Within HSE06 on r2SCAN geometries, an O atom (bonded to 1 In, 1 Ga and 1 Zn; to 1 In, 1 Ga and 2 Zn without the defect; 2.56 Å from the defect) at an O vacancy holding two H (charge +2; as one H on metal and a hydroxyl; the missing O was bonded to 2 Ga and 2 Zn; nearest metals Ga at 1.8 Å, Ga at 1.9 Å, Zn at 2.6 Å, Zn at 3.4 Å and Zn at 3.6 Å) in InGaZnO4 in a low-density amorphous state at 5.24 g/cm³ (remark: such values missed their lab check; a learned potential made the glass; includes a lasting rearrangement of the glass) is found to have a ¹⁷O quadrupole coupling constant (C_Q) of 3.63 MHz.